Simulation summary

* O interstitial in low-density amorphous InGaZnO4 (5.24 g/cm³), peroxo site (q = 0 geometry), O(1)–In 2.18/2.21 Å, O(2)–Ga 1.96 Å, O(2)–In 2.22 Å: HISS (remark: a learned potential made the glass; not checked against measurements, and a related check on crystals missed; a single hole may be bound too weakly; one site in one model; a lower form of another sort isn't counted) (-1/0) thermodynamic transition level below the conduction band edge 0.98 eV, (-2/-1) thermodynamic transition level below the conduction band edge 2.44 eV, (-1/0) thermodynamic transition level above the valence band edge 2.47 eV, (-2/-1) thermodynamic transition level above the valence band edge 1.01 eV